Simulation summary

Within PBEsol+U, WTiO4 (I-4m2) (+1% biaxial strain parallel to (001)) is found to have a mean density of states in a window of roughly ±0.2 eV centred on EF of 0.351 states/eV per atom, a strain energy Es of 4.514 meV/atom and a direction-averaged in-plane stress σip (positive for tension) of 6.794 GPa.
barium iron niobate (Ba2FeNbO6) (P4/mmm) (-1% biaxial strain parallel to (001)) was studied in DFT (PBEsol), where its mean density of states in a window of roughly ±0.2 eV centred on EF equals 0.244 states/eV per atom, its spin polarization around the Fermi energy equals -46.28 %, its maximum local spin moment equals 3.281 Bohr magnetons, its strain energy Es equals 2.806 meV/atom and its direction-averaged in-plane stress σip (positive for tension) equals -3.201 GPa.
Sm2NiB2C2 (Ibam) was studied in DFT (PBE), where its a equals 7.668 Å, its unit cell dimension b equals 10.44 Å and its cell length c equals 5.145 Å.
Co7Cu3 (Amm2) (uniaxial strain ε = -2% along [010]) was studied in DFT (PBEsol), where its mean density of states in a window of roughly ±0.2 eV centred on EF equals 0.799 states/eV per atom, its spin polarization around the Fermi energy equals -58.33 %, its maximum local spin moment equals 1.646 Bohr magnetons, its strain energy Es equals 4.279 meV/atom and its σ_uniaxial (tensile > 0) equals -6.581 GPa.
CeLaZn4 (Imm2) (-1.5% biaxial strain in the (001) plane) was studied in DFT (PBEsol), where its longest La–X distance (X = first-shell neighbor) equals 3.930 Å and its strain perpendicular to the (001) plane equals 2.346 %.
Within DFT (PBE), Pd3Ru3GeSi2 (P-6) is found to have a formation energy from the elements of -0.33 eV atom⁻¹.
ZrSi2O6 (C222) (-1.5% biaxial strain parallel to (100)) was studied in DFT (PBEsol), where its longest Si–X distance (X = first-shell neighbor) equals 1.621 Å and its strain perpendicular to the (100) plane equals 1.494 %.
Within DFT (PBEsol), SnSi5Ge6 (Cm) is found to have a shortest bond length from Si to its first coordination sphere of 2.375 Å and a longest Si–X distance (X = first-shell neighbor) of 2.441 Å.
Within DFT (PBE), scandium tantalate (ScTaO4) (P-4m2) (in the unit cell of TiTaO4) is found to have a mean nearest-neighbor separation of 2.018 Å and an average Sc-site bond length (4 nearest neighbors) of 2.055 Å.
Within HSE06@PBE, KGaSiO4 (P63) is found to have a calculated smallest valence-to-conduction band gap at the same k-point of 5.910 eV.
Within revPBE, Ti4Al2CN (P-3m1) (-3.6% biaxial strain parallel to (10-10)) is found to have a mean density of states in a window of roughly ±0.2 eV centred on EF of 0.428 states/eV per atom.
ordered Si0.5Sn0.5 (P63mc) was studied in DFT (PBE) (remark: doubtful: the gap is so narrow that the bands may be crossed or inverted), where its calculated smallest valence-to-conduction band gap at the same k-point equals 0.122 eV.